Calculated properties

PdRh3Sr2Ge4 [P-4m2, No. 115], neutral rhodium-site vacancy (5-fold site), 30-atom simulation cell, with respect to the elemental phases | optB86b-vdW (remark: doubtful: it includes the strain energy of another functional's geometry) | energy of formation 1.3 eV
In5P2As2Sb [Cm, No. 8], (010) facet, thickness t = 4.3 Å | hybrid DFT (HSE06) | ⟨d_NN⟩ 2.548 Å | extent of the slab's atomic coordinates along the surface normal 3.340 Å | minimum distance between any two atoms 2.488 Å
WNb2Si3C6 [P3m1, No. 156], neutral carbon-site vacancy (site 5 of 6), 48-atom simulation cell, with respect to the elemental phases | DFT (r2SCAN) | energy of formation 1.0 eV
Pd3NiBa2P8 [P-4m2, No. 115] | PET-OMat-S (machine-learned potential) | formation energy from the elements -0.7 eV/atom